DFT results

gaseous YOBr⁺, doublet, cation of: bromooxoyttrium; ωB97X-D3(BJ); Hirshfeld charge on the Y atom 1.33 e; Hirshfeld charge on the O atom -0.24 e; Hirshfeld charge on the Br atom -0.10 e; Hirshfeld spin population on the Y atom 0.04; Hirshfeld spin population on the O atom 0.93; Hirshfeld spin population on the Br atom 0.03
gaseous YCl3(NHMe2)⁺, doublet, in loosely held pieces, cation of: trichloro(dimethylamine)yttrium; ωB97X-D3(BJ); Hirshfeld charge on the Y atom 0.91 e; least positive Hirshfeld charge on one Cl atom -0.26 e; most positive Hirshfeld charge on one Cl atom -0.24 e; Hirshfeld spin population on the Y atom 0.00; lowest Hirshfeld spin population on one Cl atom 0.00; highest Hirshfeld spin population on one Cl atom 0.01
gaseous YH2(NH2)⁺, doublet, rearranged, cation of: amidodihydridoyttrium; ωB97X-D3(BJ); Hirshfeld charge on the Y atom 0.88 e; Hirshfeld spin population on the Y atom 0.96
gaseous YCl3(AsH3)⁺, doublet, cation of: (arsine)trichloroyttrium; ωB97X-D3(BJ); Hirshfeld charge on the Y atom 0.91 e; Hirshfeld charge on each Cl atom -0.17 e; Hirshfeld charge on the arsine ligand 0.59 e; Hirshfeld spin population on the Y atom 0.02; Hirshfeld spin population on each Cl atom 0.12; Hirshfeld spin population on the arsine ligand 0.61
gaseous YCl2(SH), name: dichloro(sulfanyl)yttrium; ωB97X-D3(BJ); Hirshfeld charge on the Y atom 0.83 e; Hirshfeld charge on each Cl atom -0.30 e; Hirshfeld charge on the sulfanyl ligand -0.24 e
gaseous YI⁺, doublet, cation of: yttrium monoiodide; ωB97X-D3(BJ); Hirshfeld charge on the Y atom 1.02 e; Hirshfeld charge on the I atom -0.02 e; Hirshfeld spin population on the Y atom 0.97; Hirshfeld spin population on the I atom 0.03